DFT results

HSE06 run on Y7H2O7F5 [R3, No. 146] finished: theoretical smallest valence-to-conduction band separation at the same k-point = 5.29 eV
r²SCAN run on WSi2 [Fddd, No. 70], (101) slab finished: E_vac − EF = 4.85 eV [experiment: WSi2 (I4/mmm): work function 4.62 eV]
r2SCAN+rVV10 run on La6Ge6V5S22 [P-1, No. 2] finished: largest atom-resolved magnetic moment = 1.76 Bohr magnetons, saturation magnetisation μ_0M_s = 0.00 T, magnitude of the spin polarisation of the Fermi-level density of states = 0.00 %
r²SCAN run on GdAl23TiSi5O48 [Pm, No. 6] (remark: the magnetic order is undecided) finished: largest atom-resolved magnetic moment = 6.80 Bohr magnetons, saturation magnetisation μ_0M_s = 0.11 T, energy of the lowest non-ferromagnetic order relative to the ferromagnetic state = 0.0 meV per magnetic atom
GGA-PBEsol run on Cs2Zr9Ru12Al5Sn2 [P-4m2] finished: heat of formation = -0.54 eV/atom
r²SCAN run on Mg2GaPN4 [Pmn2_1, No. 31] finished: mean atomic volume = 11.0 Å³ per atom
r²SCAN run on Y2Pd6B [Fm-3m, No. 225], (111) slab finished: E_vac − EF = 4.40 eV
r²SCAN run on Pb4Rh6O19 [I23, No. 197], (111) slab finished: specific surface energy = 1.01 J/m²
r2SCAN+rVV10 run on K16Cd8OTe15 [P-1] finished: heat of formation = -1.03 eV/atom
HSE06 run on GaAsSe [Pbam, No. 55] finished: theoretical smallest valence-to-conduction band separation at the same k-point = 2.08 eV, theoretical Eg (with SOC) = 2.03 eV
r²SCAN run on Ag3As2O7 [P2_1/c, No. 14], (20-1) slab, slab: large finished: r²SCAN adsorption energy of OH = 1.38 eV, r²SCAN adsorption energy of OOH = 4.30 eV, r²SCAN relative adsorption energy ΔΔE_ads(OH − OOH) = -2.92 eV
r²SCAN run on NbRh3 [Pm-3m, No. 221], (221) slab finished: specific surface energy = 2.74 J/m²